First-principles data

DFT (r2SCAN) run on scandium trialuminide (Al3Sc) (space group Pm-3m), L1₂ structure, shear on (111) along [-1-12], all other stresses relaxed (remark: past the first instability in r2SCAN) finished: lowest phonon frequency (over a small supercell's wavevectors without the translations, negative if imaginary, at 21% shear strain) = -1.70 THz, lowest phonon frequency (over a small supercell's wavevectors without the translations, negative if imaginary, at 24.5% shear strain) = -2.63 THz, lowest phonon frequency (over a small supercell's wavevectors without the translations, negative if imaginary, at 28% shear strain) = -3.21 THz
DFT (r2SCAN) run on VAl3 (space group I4/mmm), D022 structure, in shear on (001) along [110], other stresses relaxed (remark: run without spin, though a magnetic state lies lower at the highest stress; past the first instability in r2SCAN) finished: lowest phonon frequency (over a small supercell's wavevectors without the translations, negative if imaginary, at 21% shear strain) = -1.94 THz
DFT (r2SCAN) run on Mo5Si3 (space group I4/mcm), W5Si3-type structure, in shear on (110) along [001], other stresses relaxed finished: lowest phonon frequency (of the zone-centre optical modes, negative if imaginary, at 21% shear strain) = 2.33 THz
DFT (r2SCAN) run on niobium (Nb) (space group Im-3m), under (110)[001] shear, all other stress components relaxed (remark: the structure may change to another form before the highest stress; past the first instability in r2SCAN) finished: lowest phonon frequency (over a small supercell's wavevectors without the translations, negative if imaginary, at 35% shear strain) = -1.16 THz